Calculated properties

With SevenNet-0 (machine-learned potential), we obtain for monoclinic Ta6ZnGa2Al3 (C2) a G_VRH of 33.43 GPa, a Hill Young's modulus EH of 93.05 GPa, a maximum zone-centre vibrational frequency of the computational cell of 352.1 1/cm, a Hill-averaged Poisson ratio of 0.392, an isotropic aggregate VP of 4.056 km/s and an isotropic aggregate VS of 1.711 km/s. With PBEsol, we obtain for InGa2P3 (Imm2) a G_VRH of 44.63 GPa, a Hill Young's modulus EH of 112.4 GPa, a Hill-averaged Poisson ratio of 0.260, an empirical Vickers hardness estimate of 6.739 GPa and an isotropic aggregate VP of 5.575 km/s. Calculations on Rh2PdAl3 (P4/mmm) with PET-OMAD-S (machine-learned potential) yield a G_VRH of 69.18 GPa, a Hill Young's modulus EH of 183.6 GPa, a C11 of 282.2 GPa, a C12 of 108.3 GPa, a C13 of 158.6 GPa and a C33 of 189.0 GPa. Calculations on cubic MgZrRhZn (F-43m) with PET-OMat-S (machine-learned potential) yield a G_VRH of 35.64 GPa, a Hill Young's modulus EH of 96.56 GPa, a C11 of 137.5 GPa, a C12 of 97.51 GPa, a C44 of 52.45 GPa and a Hill-averaged Poisson ratio of 0.355. Calculations on BaCaLa2Au (P4/mmm) with PET-OMAD-S (machine-learned potential) yield a G_VRH of 19.05 GPa, a Hill Young's modulus EH of 48.76 GPa, a C11 of 92.19 GPa, a C12 of 28.08 GPa, a C13 of 11.44 GPa and a C33 of 58.64 GPa. Calculations on rhombohedral Ga3Al4Sb7 (R3m) with PET-MAD-S 1.6+D3(BJ) (machine-learned potential) yield a G_VRH of 26.86 GPa, a Hill Young's modulus EH of 68.77 GPa, a C11 of 94.28 GPa, a C12 of 34.09 GPa, a C13 of 28.04 GPa and a C33 of 100.5 GPa. With Stillinger-Weber (force field), we obtain for monoclinic ZnHg3SSeTe2 (Cm) a G_VRH of 18.33 GPa, a Hill Young's modulus EH of 49.34 GPa, a maximum zone-centre vibrational frequency of the computational cell of 389.1 1/cm, a formation energy referenced to the I-42m phases of Hg4SSeTe2 and Zn4SSeTe2 of 3.628 meV per atom, a Hill-averaged Poisson ratio of 0.346 and an isotropic aggregate VP of 3.219 km/s. Calculations on cubic Cu3SbS4 (P-43m) with PET-OMAD-S (machine-learned potential) yield a G_VRH of 21.16 GPa, a Hill Young's modulus EH of 58.12 GPa, a C11 of 93.36 GPa, a C12 of 68.18 GPa, a C44 of 29.96 GPa and a Hill-averaged Poisson ratio of 0.373. With PET-OMat-S+D3(BJ) (machine-learned potential), we obtain for trigonal MgCd2Zn5Se8 (P3m1) a G_VRH of 20.42 GPa, a Hill Young's modulus EH of 54.68 GPa, a C11 of 83.43 GPa, a C12 of 44.27 GPa, a C13 of 37.23 GPa and a C33 of 104.8 GPa. Calculations on trigonal Ti3Si5C8 (P3m1) with PET-MAD-S 1.6 (machine-learned potential) yield a G_VRH of 107.7 GPa, a Hill Young's modulus EH of 270.8 GPa, a C11 of 367.0 GPa, a C12 of 90.77 GPa, a C13 of 95.77 GPa and a C33 of 373.3 GPa. Calculations on trigonal Al6NP4As (P3m1) with PET-OMAD-S (machine-learned potential) yield a G_VRH of 35.16 GPa, a Hill Young's modulus EH of 93.01 GPa, a C11 of 129.9 GPa, a C12 of 72.72 GPa, a C13 of 51.21 GPa and a C33 of 179.5 GPa. Calculations on orthorhombic Y2WN4 (Fddd) with PET-MAD-S 1.6+D3(BJ) (machine-learned potential) yield a G_VRH of 59.23 GPa, a Hill Young's modulus EH of 156.6 GPa, a Hill-averaged Poisson ratio of 0.322, an isotropic aggregate VP of 5.798 km/s, an isotropic aggregate VS of 2.973 km/s and a Debye temperature from elastic constants of 403.9 K. With MACE-MPA-0 (machine-learned potential), we obtain for cubic Pt4InGa3Ge4 (P-43m) a G_VRH of 21.29 GPa, a Hill Young's modulus EH of 59.55 GPa, a C11 of 118.9 GPa, a C12 of 87.38 GPa, a C44 of 26.02 GPa and a Hill-averaged Poisson ratio of 0.399. With PET-OMat-S (machine-learned potential), we obtain for tetragonal Ca2RhNiGe2 (P-4m2) a G_VRH of 29.68 GPa, a Hill Young's modulus EH of 76.19 GPa, a C11 of 101.7 GPa, a C12 of 29.41 GPa, a C13 of 49.18 GPa and a C33 of 70.52 GPa. Calculations on tetragonal Zn3SeTe2 (I-4m2) with Stillinger-Weber (force field) yield a G_VRH of 27.22 GPa, a Hill Young's modulus EH of 71.87 GPa, a C11 of 108.9 GPa, a C12 of 42.86 GPa, a C13 of 51.52 GPa and a C33 of 90.74 GPa. Calculations on half-Heusler LiMgSb with PBEsol yield a G_VRH of 26.67 GPa, a Hill Young's modulus EH of 65.15 GPa, a C11 of 68.66 GPa, a C12 of 24.20 GPa and a C44 of 30.11 GPa. Calculations on SrCa3O8 (P2) with SevenNet-0 (machine-learned potential) yield a G_VRH of 36.09 GPa, a Hill Young's modulus EH of 94.92 GPa, a maximum zone-centre vibrational frequency of the computational cell of 855.5 1/cm, a formation energy referenced to the C2/c phases of SrO2 and CaO2 of 8.545 meV per atom, a Hill-averaged Poisson ratio of 0.315 and an isotropic aggregate VP of 6.255 km/s. Calculations on tetragonal CuTlSe2 (I-42d) with PBEsol yield a G_VRH of 18.88 GPa, a Hill Young's modulus EH of 50.95 GPa, a C11 of 70.46 GPa, a C12 of 49.57 GPa, a C13 of 49.07 GPa and a C33 of 71.61 GPa. With PET-MAD-S 1.6 (machine-learned potential), we obtain for orthorhombic K2Li4PSb (Pmm2) a G_VRH of 14.98 GPa, a Hill Young's modulus EH of 36.63 GPa, a Hill-averaged Poisson ratio of 0.222, an isotropic aggregate VP of 4.350 km/s, an isotropic aggregate VS of 2.599 km/s and a Debye temperature from elastic constants of 296.0 K. Calculations on o-MAX TiMo2AlC2 with SevenNet-0 (machine-learned potential) yield a G_VRH of 66.80 GPa, a Hill Young's modulus EH of 178.5 GPa, a C11 of 299.3 GPa, a C12 of 136.2 GPa, a C13 of 135.8 GPa and a C33 of 233.6 GPa. With GFN1-xTB (tight binding), we obtain for tetragonal Al6PAs5 (P-4m2) a G_VRH of 29.30 GPa, a Hill Young's modulus EH of 76.82 GPa, a C11 of 114.6 GPa, a C12 of 33.59 GPa, a C13 of 55.27 GPa and a C33 of 92.68 GPa. Calculations on trigonal RbLiZrF6 (P312) with PET-MAD-S 1.6 (machine-learned potential) yield a G_VRH of 12.96 GPa, a Hill Young's modulus EH of 33.74 GPa, a C11 of 50.72 GPa, a C12 of 22.75 GPa, a C13 of 17.26 GPa and a C33 of 41.66 GPa. Calculations on tetragonal CuAgAl2Se4 (I-4) with PET-OMAD-S (machine-learned potential) yield a G_VRH of 20.82 GPa, a Hill Young's modulus EH of 56.40 GPa, a maximum zone-centre vibrational frequency of the computational cell of 355.4 1/cm, a formation energy referenced to the I-42d phases of AgAlSe2 and CuAlSe2 of 8.205 meV per atom, a Hill-averaged Poisson ratio of 0.355 and an isotropic aggregate VP of 4.318 km/s. Calculations on Fe2Mn5CoAl4 (I4mm) with MACE-MPA-0 (machine-learned potential) yield a G_VRH of 72.97 GPa, a Hill Young's modulus EH of 185.1 GPa, a maximum zone-centre vibrational frequency of the computational cell of 328.8 1/cm, a formation energy referenced to the P4/mmm phases of FeCo3Al2 and FeMn3Al2 of 23.75 meV per atom, a Hill-averaged Poisson ratio of 0.268 and an isotropic aggregate VP of 6.064 km/s.